{"formula": "bond scission of adsorbed Ta(CH3)Cl that gives TaCl* and CH3* on the Al-terminated (110) surface of Al3Ta", "xc": "optB88-vdW//rev-vdW-DF2", "remark": "the same calculation in rev-vdW-DF2 missed its lab check; the saddle has no imaginary mode on a rigid slab", "energy barrier for the surface reaction from the adsorbed initial state [eV]": 0.75}